At the r2SCAN+rVV10 level, vacancy-compensated Y-doped Pca2₁ ZrO₂, Y on 12.5% of cation sites and vacancies on 3.12% of O sites ((001) film at 0% biaxial strain, one quasi-random Zr28Y4O62 cell) (remark: a more distorted form of the stress-free polar phase is lower) shows an Y effective coordination number of 6.8, a d_mean(Y), bond length of 2.296 Å, a Zr effective coordination number of 6.5, a d_mean(Zr), bond length of 2.137 Å, an O effective coordination number of 3.3 and a d_mean(O), bond length of 2.149 Å.